Simulation summary

According to HSE06, Cu2Be13Te14 in #6 has a theoretical band gap of 0.78 eV.
At the r2SCAN level, SmYbHf2Si8C3N11 in #1 (remark: 4f levels left out) shows a theoretical band gap of 0.30 eV.